Calculations on CeFeSi (space group P4/nmm) with PBEsol (remark: doubtful) yield a density of states within about 0.2 eV of the Fermi energy of 1.278 states/eV per atom and a spin polarization near the Fermi level of 31.97 %.

Calculations on MgSiN2 (space group P-6m2) with PBE+D2 yield a density of states within about 0.2 eV of the Fermi energy of 0.611 states/eV per atom and a mean Fermi speed of 2.050 10⁵ m/s.

Calculations on a two-dimensional structure of WMo2ReS8 with optB86b-vdW yield a density of states within about 0.2 eV of the Fermi energy of 0.389 states/eV per atom.

With PW91, we obtain for In4ISe2S (space group Cm) a density of states within about 0.2 eV of the Fermi energy of 0.512 states/eV per atom.

With vdW-DF, we obtain for Ta2S5 (space group Cmmm) a density of states within about 0.2 eV of the Fermi energy of 0.618 states/eV per atom.

With rVV10, we obtain for SnReS2Se2 (space group Cm) a density of states within about 0.2 eV of the Fermi energy of 0.485 states/eV per atom and a spin polarization near the Fermi level of 30.10 %.

With SCAN, we obtain for Cd3Se2Te (space group P-3m1) a density of states within about 0.2 eV of the Fermi energy of 0.182 states/eV per atom.

Calculations on MgAl (space group P4/mmm) with rSCAN yield a density of states within about 0.2 eV of the Fermi energy of 0.377 states/eV per atom and a mean Fermi speed of 12.14 10⁵ m/s.